Calculated properties

1. Zr(NMe2)4 adsorbed on β-Si3N4(0001) with 6.0 NH2 and 6.0 NH per nm², 0.67 intact molecules per nm²: r2SCAN+rVV10 total Bader charge summed over the adsorbate atoms, net of nuclear charge 0.02 e, vacuum-level change caused by the adsorbate -0.04 eV
2. melt-quenched amorphous InGaZnO4 (quench rate 270 K/ps), In atom (neighbours O at 2.16, 2.17, 2.19 and 2.28 Å; H at 1.76 Å; nearest metal Zn at 3.07 Å; 1.76 Å from the defect) at interstitial H (charge -1; as H on metal; nearest metals In at 1.8 Å, Zn at 2.1 Å, In at 2.8 Å, Ga at 3.1 Å and Zn at 3.3 Å): HSE06 ΔSCF on r2SCAN geometries (remark: not checked against measurements; a learned potential made the glass; usually not the lowest form at this charge; includes a lasting rearrangement of the glass; without the cell's charged background, about 0.2 eV higher per unit of positive charge) In 3d core-level binding energy shift relative to the In average in the defect-free film 0.00 eV